Calculated properties

Crystal  Space group  Functional  Result
Ag3Y2Ba  P4/mmm  r²SCAN  DOS near E_F (about ±0.2 eV) 0.666 states/eV per atom; isotropically averaged Drude plasma energy 4.285 eV; Drude plasma frequency for light polarized in the basal plane 4.934 eV; Drude ħω_p (c-axis component) 2.531 eV; direction-averaged ρλ 14.81 10⁻¹⁶ Ω m²; resistivity–mean free path product in the basal plane 11.53 10⁻¹⁶ Ω m²
FeMgO4  Pnc2  revTPSS  DOS near E_F (about ±0.4 eV) 0.172 states/eV per atom; spin polarization near the Fermi level 19.23 %; largest atomic spin magnetic moment 1.970 μ_B
SnIn2Ag2Sb  P-4m2  GGA-PBEsol  resistivity–mean free path product in the basal plane 12.44 10⁻¹⁶ Ω m²; ρ_0 × λ (∥ c) 12.45 10⁻¹⁶ Ω m²; polycrystalline Poisson's ratio ν (Hill average) 0.460
CdPt2  P-3m1  PET-OMAD-S (machine-learned potential)  V/N 16.0 Å³ per atom